We ran r²SCAN on Li2ZnSiO4 (lithium zinc silicate) [No. 7] (gap: G0W0, wavelength: 589, thickness: 500) and found that its calculated E_P at the smallest direct gap is 0.00 eV.

When AlGa7Be3I16 [No. 1] (gap: HSE06, wavelength: 589, thickness: 500) is calculated with r2SCAN+rVV10, the calculated E_P at the smallest direct gap is 0.42 eV.

We ran r2SCAN+rVV10 on Cd(IO3)2 (cadmium iodate) [No. 15] (gap: HSE06, wavelength: 589, thickness: 500) and found that its calculated E_P at the smallest direct gap is 0.12 eV.

When Sr3Ca5Hf4O16 [C2] (gap: G0W0, wavelength: 589, thickness: 500) is calculated with r²SCAN, the calculated E_P at the smallest direct gap is 0.09 eV.

When CaLi2O2 [No. 164] (gap: G0W0, wavelength: 193, thickness: 500) is calculated with r²SCAN, the calculated E_P at the smallest direct gap is 5.31 eV.

When Cu2BaS2 [No. 12] (gap: HSE06, wavelength: 589, thickness: 500) is calculated with r²SCAN, the calculated E_P at the smallest direct gap is 0.06 eV.

We ran r²SCAN on HfTb2N2S2 [No. 64] (gap: HSE06, wavelength: 589, thickness: 500) (remark: 4f levels left out) and found that its calculated E_P at the smallest direct gap is 0.14 eV.

When CdSO4 (cadmium sulfate) [No. 63] (gap: HSE06, wavelength: 589, thickness: 500) is calculated with r²SCAN, the calculated E_P at the smallest direct gap is 0.00 eV.

When ZnSr2O2Cl2 [No. 139] (gap: HSE06, wavelength: 589, thickness: 500) is calculated with r²SCAN, the calculated E_P at the smallest direct gap is 0.00 eV.